At the PET-OMAD-S+D3(BJ) (machine-learned potential) level, GaSc₂N₃ [Cmcm, No. 63] (+3% biaxial strain parallel to (100), zero out-of-plane strain) shows an elastic strain energy of 25.46 meV atom⁻¹ and a mean in-plane normal stress in the tension-positive convention of 10.45 GPa.
At the DFT (PBEsol) level, Ba3GeO [Pnma] (+1.2% shear strain between [001] and [100]) shows an elastic strain energy of 0.292 meV atom⁻¹ and a shear stress of 0.265 GPa.
According to EAM (force field), Co₄Ni₃Cu [P2/m, No. 10] (-2% strain applied along the [010] axis) has an elastic strain energy of 3.046 meV atom⁻¹ and a σ (uniaxial, tension positive) of -4.573 GPa.
According to DFT (PBEsol), CrPt₂In [P4/mmm, No. 123] (under biaxial strain of +2.4% in the (001) plane) (remark: doubtful) has an elastic strain energy of 10.83 meV atom⁻¹.
According to SevenNet-0+D3(BJ) (machine-learned potential), Ga₄Al₄Te₃SeS₄ [P3m1, No. 156] (-1.5% strain applied along the [112̄0] axis) has an elastic strain energy of 0.791 meV atom⁻¹ and a σ (uniaxial, tension positive) of -0.695 GPa.
According to SevenNet-0 (machine-learned potential), USbBi [P4/nmm, No. 129] (under biaxial strain of +1.2% in the (100) plane) has an elastic strain energy of 1.016 meV atom⁻¹ and a mean in-plane normal stress in the tension-positive convention of 0.493 GPa.
At the DFT (PBEsol) level, LaAgSeSO8 [P3m1] (+1.2% biaxial strain in the (0001) plane) shows an elastic strain energy of 1.101 meV atom⁻¹ and a mean in-plane normal stress in the tension-positive convention of 1.031 GPa.
According to rigid-ion Morse (force field), BaSrZr₂O₆ [Imm2, No. 44] (+2% strain along [100], no Poisson relaxation) has an elastic strain energy of 5.189 meV atom⁻¹ and a σ (uniaxial, tension positive) of 5.614 GPa.
According to PET-MAD-S 1.6 (machine-learned potential), ordered Sn₀.₅Ge₀.₅Se [C2/m, No. 12] (+2% strain applied along the [0001] axis) has an elastic strain energy of 1.744 meV atom⁻¹ and a σ (uniaxial, tension positive) of 1.117 GPa.
According to SevenNet-0+D3(BJ) (machine-learned potential), Cd4HgS4Te [Cm] (-0.8% biaxial strain in the (001) plane) has an elastic strain energy of 0.503 meV atom⁻¹ and a mean in-plane normal stress in the tension-positive convention of -0.374 GPa.
At the MACE-MPA-0 (machine-learned potential) level, Sc₅AlGaN₇ [R3m, No. 160] (under biaxial strain of -1.5% in the (0001) plane) shows an elastic strain energy of 7.943 meV atom⁻¹ and a mean in-plane normal stress in the tension-positive convention of -8.090 GPa.
According to r2SCAN+rVV10, SnBr₂ [Pnma, No. 62] (-3% strain applied along the [001] axis) has an elastic strain energy of 1.216 meV atom⁻¹ and a σ (uniaxial, tension positive) of -0.426 GPa.
At the r2SCAN meta-GGA level, Ga₃AlP₂As₂ [Fmm2, No. 42] (under biaxial strain of +1% in the (100) plane) shows an elastic strain energy of 2.260 meV atom⁻¹ and a mean in-plane normal stress in the tension-positive convention of 1.751 GPa.
According to MACE-MPA-0 (machine-learned potential), Al₂InGa₅As₇Sb [Pm, No. 6] (+0.5% strain applied along the [001] axis) has an elastic strain energy of 0.182 meV atom⁻¹ and a σ (uniaxial, tension positive) of 0.465 GPa.
According to SevenNet-l3i5 (machine-learned potential), YAlO₂S [P4mm, No. 99] (under biaxial strain of -3.6% in the (001) plane) has an elastic strain energy of 36.98 meV atom⁻¹ and a mean in-plane normal stress in the tension-positive convention of -11.66 GPa.
At the r2SCAN meta-GGA level, SC16 GaAs [Pa3̄, No. 205] (-3% strain applied along the [111] axis) shows an elastic strain energy of 7.400 meV atom⁻¹ and a σ (uniaxial, tension positive) of -3.825 GPa.
At the CHGNet 0.3.0 (machine-learned potential) level, Nb₃Mo₁₃ [Amm2, No. 38] (under biaxial strain of -0.8% in the (001) plane) shows an elastic strain energy of 1.021 meV atom⁻¹ and a mean in-plane normal stress in the tension-positive convention of -1.308 GPa.
At the r2SCAN meta-GGA level, Hg₄ZnSe₄Te [Imm2, No. 44] (under biaxial strain of +2% in the (001) plane) shows an elastic strain energy of 3.007 meV atom⁻¹ and a mean in-plane normal stress in the tension-positive convention of 0.816 GPa.
According to r2SCAN meta-GGA, Y6ScInN8 [C2/m] (+2% biaxial strain in the (001) plane) has an elastic strain energy of 12.41 meV atom⁻¹ and a mean in-plane normal stress in the tension-positive convention of 7.075 GPa.
At the PET-MAD-S 1.6 (machine-learned potential) level, In₃Al₂N₄As [Imm2, No. 44] (+1.6% biaxial strain parallel to (001), zero out-of-plane strain) shows an elastic strain energy of 6.581 meV atom⁻¹ and a mean in-plane normal stress in the tension-positive convention of 4.161 GPa.
According to rev-vdW-DF2, In₂Te₃ [Cmc2₁, No. 36] (+1% biaxial strain parallel to (001), zero out-of-plane strain) has an elastic strain energy of 1.230 meV atom⁻¹ and a mean in-plane normal stress in the tension-positive convention of 0.570 GPa.
At the CHGNet 0.3.0 (machine-learned potential) level, HfTi2Cu4Si4 [Imm2] (+0.5% biaxial strain in the (010) plane) shows an elastic strain energy of 0.343 meV atom⁻¹ and a mean in-plane normal stress in the tension-positive convention of 0.785 GPa.
At the r2SCAN meta-GGA level, Cd₂Hg₂ZnSe₃S₂ [Cm, No. 8] (+2% biaxial strain parallel to (100), zero out-of-plane strain) shows an elastic strain energy of 7.504 meV atom⁻¹ and a mean in-plane normal stress in the tension-positive convention of 2.335 GPa.
At the r2SCAN meta-GGA level, BaRh₃Zn₂ [P6/mmm, No. 191] (under biaxial strain of -3.6% in the (0001) plane) shows an elastic strain energy of 32.60 meV atom⁻¹ and a mean in-plane normal stress in the tension-positive convention of -8.616 GPa.